DFT results

Task: estimate the r²SCAN result for Y$_8$PdGa$_2$ [C2/m, monoclinic].
Answer: states at the Fermi level per eV per atom of its element (Y 4d) 0.82, states at the Fermi level per eV per atom of its element (Pd 4d) 0.20, states at the Fermi level per eV per atom of its element (Ga 4s) 0.014 and states at the Fermi level per eV per atom of its element (Ga 4p) 0.23

Q: What does r²SCAN give for K$_4$U$_3$O$_8$(AsO$_4$)$_2$ [P2$_1$/c, monoclinic]?
A: The mean Bader basin volume (K) is 20.5 Å³, the mean Bader basin volume (U) is 14.4 Å³, the mean Bader basin volume (As) is 8.3 Å³ and the mean Bader basin volume (O) is 16.9 Å³.

Q: What does r2SCAN+U give for PbMgFe2O6 [R3]?
A: The electrons per atom (filled shells, O 2p) is 5.1 and the band centre from the valence band top (filled shells, O 2p) is -2.45 eV.

Task: estimate the r²SCAN result for CaPt2Ge3 [C2/m].
Answer: states at the Fermi level 0.32 per eV per atom

Q: What does r2SCAN+rVV10 give for La$_3$CBi [Pnma, orthorhombic]?
A: The states at the Fermi level per eV per atom of its element (La 5d) is 0.45, the states at the Fermi level per eV per atom of its element (La 4f) is 0.038, the states at the Fermi level per eV per atom of its element (C 2p) is 0.070, the states at the Fermi level per eV per atom of its element (Bi 6s) is 0.005 and the states at the Fermi level per eV per atom of its element (Bi 6p) is 0.089.

Q: What does r²SCAN give for HoRhSn [P-62m, hexagonal]?
A: The wavelength (dip in reflectance) is 700 nm and the reflectance (dip in reflectance) is 44 %.

Task: estimate the r2SCAN+rVV10 result for Fr$_2$RbScAt$_6$ [Fm-3m, cubic].
Answer: mean Bader basin volume (Fr) 53.2 Å³, mean Bader basin volume (Rb) 26.6 Å³, mean Bader basin volume (Sc) 11.8 Å³ and mean Bader basin volume (At) 62.1 Å³

Task: estimate the r2SCAN+rVV10 shifted to the HSE06 gap result for C$_9$H$_{11}$Cl$_3$N$_6$Pt [P2$_1$/m, monoclinic].
Answer: refractive index at 589 nm (along b) 1.82, refractive index at 589 nm (at 13° from c) 1.85 and refractive index at 589 nm (at 18° from a) 1.95